Simulation summary

Q: What does DFT (r2SCAN) give for TiNb in No. 129?
A: The field gradient Vzz (Ti) is -0.18 ×10²¹ V/m², the field gradient's asymmetry (Ti) is 0.51, the quadrupole coupling size (Ti) is 1.07 MHz, the highest NQR line (Ti) is 0.224 MHz, the field gradient Vzz (Nb) is -2.14 ×10²¹ V/m² and the field gradient's asymmetry (Nb) is 0.47.

Q: What does r2SCAN+rVV10 give for C19H16O in Cc?
A: The field gradient Vzz (O) is -16.6 ×10²¹ V/m², the field gradient's asymmetry (O) is 0.15, the quadrupole coupling size (O) is 10.3 MHz and the highest NQR line (O) is 3.07 MHz.

Task: estimate the DFT (r2SCAN) result for Mg3Ir4Si in No. 139.
Answer: field gradient Vzz (Si) 0.17 ×10²¹ V/m² and field gradient's asymmetry (Si) 0.00

Q: What does DFT (r2SCAN) give for Sr2Mg4Au3In in No. 115?
A: The field gradient Vzz (Sr) is 1.43 ×10²¹ V/m², the field gradient's asymmetry (Sr) is 0.46, the quadrupole coupling size (Sr) is 10.6 MHz, the highest NQR line (Sr) is 1.73 MHz, the field gradient Vzz (In) is -13.7 ×10²¹ V/m² and the field gradient's asymmetry (In) is 0.00.

Q: What does r2SCAN+U give for NaPbCrF6 in No. 163?
A: The field gradient Vzz (Na) is 0.67 ×10²¹ V/m², the field gradient's asymmetry (Na) is 0.00, the quadrupole coupling size (Na) is 1.68 MHz, the highest NQR line (Na) is 0.838 MHz, the field gradient Vzz (Pb) is -1.80 ×10²¹ V/m² and the field gradient's asymmetry (Pb) is 0.00.

Q: What does DFT (r2SCAN) give for Ti2Ru in No. 139?
A: The field gradient Vzz (Ti) is 0.84 ×10²¹ V/m², the field gradient's asymmetry (Ti) is 0.00, the quadrupole coupling size (Ti) is 5.02 MHz, the highest NQR line (Ti) is 1.08 MHz, the field gradient Vzz (Ru) is -0.46 ×10²¹ V/m² and the field gradient's asymmetry (Ru) is 0.00.

Q: What does r2SCAN+U give for PbCuF4 in No. 140?
A: The field gradient Vzz (F) is 8.33 ×10²¹ V/m² and the field gradient's asymmetry (F) is 0.58.

Task: estimate the DFT (r2SCAN) result for Y6CO2N3 in No. 12.
Answer: field gradient Vzz (C) -0.33 ×10²¹ V/m², field gradient's asymmetry (C) 0.23, field gradient Vzz (O) 0.14 ×10²¹ V/m², field gradient's asymmetry (O) 0.25, quadrupole coupling size (O) 0.084 MHz and highest NQR line (O) 0.025 MHz

Q: What does r2SCAN+U give for CuMg14CoO16 in Pmmm?
A: The field gradient Vzz (Cu) is -20.1 ×10²¹ V/m², the field gradient's asymmetry (Cu) is 0.79, the quadrupole coupling size (Cu) is 107 MHz, the highest NQR line (Cu) is 58.6 MHz, the field gradient Vzz (Co) is 10.3 ×10²¹ V/m² and the field gradient's asymmetry (Co) is 0.47.

Q: What does DFT (r2SCAN) give for Mg4HfZn5 in No. 123?
A: The field gradient Vzz (Hf) is 13.3 ×10²¹ V/m², the field gradient's asymmetry (Hf) is 0.00, the quadrupole coupling size (Hf) is 1087 MHz and the highest NQR line (Hf) is 233 MHz.

Task: estimate the DFT (r2SCAN) result for SnRuTe in No. 14.
Answer: field gradient Vzz (Sn) -33.7 ×10²¹ V/m², field gradient's asymmetry (Sn) 0.14, field gradient Vzz (Ru) 12.6 ×10²¹ V/m², field gradient's asymmetry (Ru) 0.92, quadrupole coupling size (Ru) 140 MHz and highest NQR line (Ru) 37.6 MHz

Q: What does DFT (r2SCAN) give for CrFe2 in I4/mmm?
A: The field gradient Vzz (Cr) is 3.30 ×10²¹ V/m², the field gradient's asymmetry (Cr) is 0.00, the quadrupole coupling size (Cr) is 12.0 MHz, the highest NQR line (Cr) is 5.98 MHz, the field gradient Vzz (Fe) is -0.23 ×10²¹ V/m² and the field gradient's asymmetry (Fe) is 0.00.

Task: estimate the DFT (r2SCAN) result for Ba2PdAu3Ge4 in No. 115.
Answer: field gradient Vzz (Ba) 1.73 ×10²¹ V/m², field gradient's asymmetry (Ba) 0.27, quadrupole coupling size (Ba) 9.87 MHz, highest NQR line (Ba) 4.99 MHz, field gradient Vzz (Pd) 4.23 ×10²¹ V/m² and field gradient's asymmetry (Pd) 0.00

Q: What does r2SCAN+U give for Ni2MnSnO6 in R3?
A: The field gradient Vzz (Mn) is 0.36 ×10²¹ V/m², the field gradient's asymmetry (Mn) is 0.00, the quadrupole coupling size (Mn) is 2.89 MHz, the highest NQR line (Mn) is 0.868 MHz, the field gradient Vzz (Sn) is 2.35 ×10²¹ V/m² and the field gradient's asymmetry (Sn) is 0.00.

Task: estimate the DFT (r2SCAN) result for RhGeRuO6 in No. 102.
Answer: field gradient Vzz (Ru) 18.3 ×10²¹ V/m², field gradient's asymmetry (Ru) 0.22, quadrupole coupling size (Ru) 204 MHz and highest NQR line (Ru) 60.7 MHz

Q: What does DFT (r2SCAN) give for Mn2FeAl in No. 25?
A: The field gradient Vzz (Fe) is -0.88 ×10²¹ V/m², the field gradient's asymmetry (Fe) is 0.77, the field gradient Vzz (Al) is 0.55 ×10²¹ V/m², the field gradient's asymmetry (Al) is 0.56, the quadrupole coupling size (Al) is 1.96 MHz and the highest NQR line (Al) is 0.559 MHz.